DFT results

We ran LAK on manganese substituting for cobalt (Mn(Co)) (site 2 of 2) in Co4Pt5Ni (P4/mmm) (25% Mn-doped) and found that its DOS within ~0.4 eV of E_F is 0.691 states/eV per atom, its spin polarization around the Fermi energy is -60.13 %, its net magnetic moment of the simulation cell (spin only) is 13.3 μB and its maximum local spin moment is 4.003 μB.
We ran DFT (PBEsol) on Ga5PAs3Sb(010) (Cm) (6.0 Å thin film) (remark: doubtful: the gap is so narrow that the bands may be crossed or inverted) and found that its computed minimum direct band gap is 0.469 eV.
When a freestanding sheet of WMoSe2Te2 (Cm) (number of layers: 3) is calculated with evGW0@PBEsol, the computed minimum direct band gap is 1.512 eV.
We ran DFT (r2SCAN) on InGa2As2Sb (P1) and found that its bulk elastic modulus is 60 GPa.
We ran vdW-DF2 on gold substituting for silver (Au(Ag)) (site 1 of 2) in TiAg3Zn12 (P4/mmm) (substitution level 1/6) and found that its DOS within ~0.4 eV of E_F is 0.298 states/eV per atom.
When cadmium substituting for silicon (Cd(Si)) in FeB-type TiSi (Pnma) (substitution level 1/16) is calculated with DFT (r2SCAN), the DOS within ~0.4 eV of E_F is 0.446 states/eV per atom.
We ran DFT (PBEsol) on Pb4S3 (C2/m) and found that its DOS within ~0.4 eV of E_F is 0.332 states/eV per atom.
When a neutral As vacancy (next to 4 Al) in Ga2Al4As3Sb3 (P3m1) (48-atom cell, from the pure elements) is calculated with DFT (LDA) (remark: doubtful: it includes the strain energy of another functional's geometry), the defect formation enthalpy ΔH_f is 3.66 eV.